First-principles data

compound, symmetry, system, method, remark, total magnetic moment per atom [μB per atom]
CrPd4 (110), "I4/m, tetragonal", 12.9 Å film, HSE06, not the ground state, 0.74
CoIr2Ru2, "Immm, orthorhombic", -, PBEsol, -, 0.14
V4SiSe8, F-43m, "(001) surface, 10.0 Å film", r²SCAN, -, 0.61
K3NiO2, P42/mnm, "(100) surface, 6.0 Å film", HSE06, -, 0.17
AgTbTe2, "P-421m, tetragonal", -, SCAN+rVV10, not the ground state, 1.50
SrFeOsO6, P312, -, r²SCAN, doubtful: the cell isn't fully relaxed, 0.61
Ni8Sb (001), "I4/mmm, tetragonal", 5.4 Å film, r2SCAN+rVV10, -, 0.51
AlCoPdSc, "F-43m, cubic", -, PBEsol, -, 0.11
HfVS2Se2, Cm, -, r2SCAN+D3(BJ)-ATM, -, 0.18
Al3CoMo2Ti6, "Cmmm, orthorhombic", -, PBEsol, -, 0.04
VPd3, P63/mmc, "(0001) surface, 4.4 Å film", r²SCAN, -, 0.54
AlCrFe2 (110), "P4/mmm, tetragonal", 3.9 Å film, r2SCAN+SOC, doubtful, 0.49
Cu4Ga2MnTi, "P4/mmm, tetragonal", -, r²SCAN, -, 0.54
D03 Fe3Ge (110), -, 6.0 Å film, PBEsol, -, 1.60
Co2Mo, -, "(001)-oriented film, about 8 Å thick ({0001} on the underlying hexagonal axes), with Al for the outermost Co", HISS, -, 0.61
S4VZr (010), "Pc, monoclinic", 12.0 Å film, HSE06, -, 0.17
Nb5Fe, Cmmm, "(100) surface, 6.8 Å film", r²SCAN, -, 0.27
Hf3MnSc3Te2, "P-62m, hexagonal", -, HSEsol, -, 0.29
SrIrCoO6, P312, "(11-20) surface, 7.6 Å film", PBEsol, doubtful, 0.08
Fe2Ni4Pt, "Cm, monoclinic", -, HSE06, -, 1.49
Co4Pd (10-11), "R-3m, rhombohedral", 8.8 Å film, optB88-vdW, -, 1.44
Co8Ni4Pd3Pt, "P3m1, trigonal", -, HSE06, -, 1.38
Cu6MnPt2 (100), "C2/m, monoclinic", 10.5 Å film, HSE06, not the ground state, 0.50
CoMnRuV (110), "F-43m, cubic", 6.2 Å film, r2SCAN+rVV10, doubtful, 1.05